1T-SnSe₂ (space group P-3m1, trigonal); r²SCAN+rVV10; density-of-states mass of conduction electrons 1.3 m₀; conduction band effective density of states N_c at 300 K 3.6e+19 per cm³; energy separation to the next conduction band 3.47 eV; hole effective mass m_h* 0.88 m₀; hole DOS mass m_dh 4.9 m₀; effective valence band density of states (300 K) 2.7e+20 per cm³
Ca₂Ni₇AlP₃ (space group I-4m2, tetragonal); r²SCAN; CIE 1976 lightness 78; a* (CIELAB colour) -2; CIE 1976 b* coordinate 6; C* (CIELAB color) 6